Simulation summary

Crystal & Symmetry & System & Functional & Atomic volume [Å³/atom] \\
\hline
Cd5ZnS5Se & P3m1, no. 156 & at 1.5 GPa & Stillinger-Weber (force field) & 24 \\
Cs2PtCl3I3 & R3m, no. 160 & - & SevenNet-l3i5 (machine-learned potential) & 40 \\